Computed values

[r²SCAN+rVV10] CaYTe2 (R-3m): reflectance dip wavelength = 690 nm, reflectance at the dip = 9 %
[r²SCAN] LaPdSn₂ (P2₁/m): bulk modulus B = 79 GPa
[r²SCAN] Pb₃O₅ (Cmce): electron DOS mass mde = 2.6 m_0, effective DOS Nc (T = 300 K) = 1e+20 per cm³, energy separation to the next conduction band = 0.19 eV, hole effective mass mp* = 8.5 m_0, density of states effective mass of holes = 6.6 m_0, effective density of states in the valence band at 300 K = 4.3e+20 per cm³
[r²SCAN+rVV10] CsRb₂I₃ (P-3m1): absolute value of the nuclear quadrupole coupling constant of rubidium = 1.29 MHz, highest pure quadrupole resonance frequency of rubidium = 0.645 MHz
[r²SCAN+rVV10 shifted to the HSE06 gap] InAlTe₂ (I-42d): ordinary index no at 589 nm (E ⊥ c) = 4.44, nc(589 nm) = 3.55
[r²SCAN] Mg2Cu (I4/mcm): EFG tensor eigenvalue Vzz for Mg = -1.37 ×10²¹ V/m², electric field gradient asymmetry η at the magnesium nucleus = 0.85, absolute value of the nuclear quadrupole coupling constant of magnesium = 6.59 MHz, highest pure quadrupole resonance frequency of magnesium = 1.79 MHz, EFG tensor eigenvalue Vzz for Cu = -3.97 ×10²¹ V/m², electric field gradient asymmetry η at the copper nucleus = 0.00
[r²SCAN] CuGa4 (Cmmm): width of the hyperbolic region = 0.00 eV, mean imaginary part of the interband dielectric function from 800 to 2500 nm = 54
[r²SCAN+rVV10] K2Pt(SeO3)2 (C2/m): distance between the nearest selenium and oxygen atoms = 1.67 angstrom, distance between the nearest platinum and oxygen atoms = 2.01 angstrom, distance between the nearest potassium and oxygen atoms = 2.61 angstrom
[r²SCAN] Na₂InTiS₄ (P2/m): formation energy per atom = -1.32 eV per atom
[r²SCAN] Mg₃IrIn₃Ge₂ (P-62m): absorption cross section per particle volume (C_abs/V) for a small sphere immersed in water, 400 to 700 nm = 11 μm²/μm³, absorption cross section per particle volume (C_abs/V) for a small sphere immersed in water, 700 to 1350 nm = 4.6 μm²/μm³
[r²SCAN+rVV10 shifted to the HSE06 gap] C12H8F3N3O (P-1): index of refraction at 22° to the b-axis for a wavelength of 589 nm = 1.51, refractive index n at 17° from [100] (λ = 589 nm) = 1.91, RI at 589 nm (33° from the c axis) = 2.09
[r²SCAN] Ta₄SiB (P4/mcc): distance between the nearest tantalum and boron atoms = 2.44 angstrom, Si–Si nearest-neighbor distance = 2.49 angstrom
[r²SCAN] SrLa₄Mg₅ (P4/mmm): formation energy per atom = -0.11 eV per atom
[r²SCAN+SOC] C₆H₆Br₂O₃ (C2/c): valence-band spin-splitting energy = 0.00 meV, valence-band spin-splitting constant = 0.00 eV Å, conduction-band spin splitting = 0.00 meV, conduction-band spin-splitting coefficient α = 0.00 eV Å
[r²SCAN] HfRhGa₂ (Cmcm): Fermi-level density of states g(EF) in the presence of SOC = 0.39 per eV per atom
[r²SCAN] Sc₄Hf₂Zr (Immm) (remark: metallic, and in good metals electrons carry most of the heat): bulk-to-shear modulus ratio = 1.61, speed of sound (longitudinal) = 4.59 km/s, S-wave velocity VS = 2.68 km/s, average sound velocity = 2.97 km/s, Debye temperature = 308 K, κph,min = 0.67 W/m·K
[r²SCAN] Ni₃Cu (Pnma): Ni–Ni nearest-neighbor distance = 2.43 angstrom, distance between the nearest nickel and copper atoms = 2.45 angstrom
[r²SCAN+rVV10] Fr₂RbTlCl₆ (Fm-3m): average Bader charge of Fr = 0.90 e, average Bader charge of Rb = 0.84 e, average Bader charge of Tl = 1.42 e, average Bader charge of Cl = -0.68 e
[r²SCAN] Sc₃ZnGa₃Ge₂ (P-62m): density of states at the Fermi level = 0.40 per eV per atom
[r²SCAN] Sc2Mg2CuAuZn2 (P-4m2): distance between the nearest magnesium and copper atoms = 2.80 angstrom, distance between the nearest magnesium and zinc atoms = 2.80 angstrom, distance between the nearest scandium and copper atoms = 2.80 angstrom, distance between the nearest scandium and zinc atoms = 2.80 angstrom, distance between the nearest magnesium and gold atoms = 2.84 angstrom
[r²SCAN+rVV10 shifted to the HSE06 gap] C₈H₁₅AlN₄O₈P₂ (P-1): refractive index n at 39° from [100] (λ = 589 nm) = 1.51, index of refraction at 30° to the b-axis for a wavelength of 589 nm = 1.68, index of refraction at 60° to the b-axis for a wavelength of 589 nm = 1.69
[r²SCAN] Sr₂Pd₃Zn (P6₃/mmc): distance between the nearest palladium and zinc atoms = 2.70 angstrom, distance between the nearest strontium and palladium atoms = 3.17 angstrom
[r²SCAN] Pa₄AmO₁₀ (R-3m): plasma frequency ωp = 1.38 eV, rms Fermi velocity ⟨v_F²⟩^(1/2) = 1.46 ×10⁵ m/s, product of resistivity and mean free path = 43.2 ×10⁻¹⁶ Ω m², minimum unscreened plasma frequency = 0.36 eV, maximum plasma frequency = 1.68 eV, ρλ product along the best axis = 30.0 ×10⁻¹⁶ Ω m²
[r²SCAN] CaMgZn (Pnma): interband ε2 at 0.5 eV = 115, interband ε2 at 0.75 eV = 53, interband ε2 at 1 eV = 32, interband ε2 at 1.25 eV = 29, interband ε2 at 1.5 eV = 24, interband ε2 at 2 eV = 8.9